| Compound | System | Functional | Remark | Fermi level position above the Si0.75Ge0.25 VBM where the stable charge state changes between +2 and +1 [eV] | Fermi level position above the Si0.75Ge0.25 VBM where the stable charge state changes between +2 and 0 [eV] |
|---|---|---|---|---|---|
| vacant O site near the interface between SiO2 and relaxed Si0.75Ge0.25(001) | within a-SiO2, 3.1 Å beyond interface 1, first shell of 2 Si | HISS | one site in one model; one charge is only metastable; not converged with the cell's size; the same calculation in HSE06 missed its lab check | -0.34 | -1.34 |